Calculated properties

PBE0-D3(BJ)/SMD//B3LYP-D4 run on the aqueous cleavage of the Zr-N bond of Zr(OH)3-NHZr(OH)3 (a cluster model of the oxidised surface of a nitride of Zr) by HF2⁻, 3 further explicit waters, etchant at 1 mol/L, a path on which the metal first binds the new group (remark: this method missed its lab check; the change with temperature is unreliable; the metal has fewer neighbors than in many solids, so may react far more easily than its film; the metal may hold too few waters; ωB97M-V's barriers on metals are below measured ones; forms with a further bridge, which can be much lower, were left out) finished: log10(k_Eyring/s⁻¹) per bond at 80 °C with 1 mol/L etchant = 3.8
rev-vdW-DF2 run on (101) surface of α-cristobalite SiO2 with 4.9 Q³ silanols/nm², band of the rock of CH3 bonded to C (mixed with the C-C stretch of CH2 bonded to C and Si; wag of CH2 bonded to C and Si; one mode per cell) at the reacting site after the step O-H* + Si(nPr)Cl3 → O-Si(nPr)Cl2* + HCl, 1.6 nm² cell (remark: not checked against measurements; the product may have lower forms) finished: IR intensity per cell with the field normal to the surface = 0.1 km/mol